Calculated properties

When an As vacancy near the interface of pseudomorphic In0.5Al0.5As on In0.5Ga0.5As(001) (3.7 Å into the In0.5Ga0.5As from interface 1, at a site bonded to 2 Ga + 2 In, Fermi level at the VBM of In0.5Ga0.5As, against grey As) is calculated with HISS (remark: one site in one model; the defect moves or rebonds away from this site; not converged with the cell's size; not checked against measurements), the formation energy, charge state -3 is 6.88 eV.